Task: estimate the transition-state theory on optB88-vdW//r2SCAN+rVV10 (no better than guessing on published processes) result for the initial uptake of tetrakis(dimethylamido)zirconium after the inhibitor (dimethylamino)trimethylsilane (100 Pa; a full layer wherever it stays) on bare W(110) surface relative to amorphous SiO<sub>2</sub> with 4.1 OH nm⁻² (partial pressure of the precursor: 10 Pa) (remark: r2SCAN+rVV10 missed its lab check on sticking probabilities; first steps on ideal surfaces, not a film's selectivity; one patch of a glass that a learned potential made; the slab has a lower form; this approach missed its lab check on selectivity; uptake on SiO2 may be too high; uptake on W(110) may be too high).
Answer: log10[uptake rate on W(110) / uptake rate on SiO<sub>2</sub>] at 150 °C 6.7 and log10[uptake rate on W(110) / uptake rate on SiO<sub>2</sub>] at 250 °C 5.2